DFT results

Q: What does PBE give for CaGeSi(11-20) surface [R3m, #160] (7.8 Å thick film)?
A: The surface energy is 0.89 J/m².

Experiment gives bulk ZnO (P63mc) a band gap of 3.2 eV (bulk).
Task: estimate the PBE result for wurtzite zinc(II) oxide(10-10) surface [P63mc, #186] (11.2 Å thick film).
Answer: calculated smallest direct gap 0.910 eV

Task: estimate the LAK result for silver(I) nitrite [Imm2, #44].
Answer: calculated band gap 1.64 eV

Task: estimate the PBEsol result for a neutral missing In atom (VIn) (site 1 of 2) in ordered In0.5Ga0.5N [P3m1, #156] (+2.4% biaxial strain in the (0001) plane of the ordered structure, 32-atom supercell).
Answer: mean outward shift of the defect site's first shell of neighbours 0.150 Å and largest shift of a host atom 0.201 Å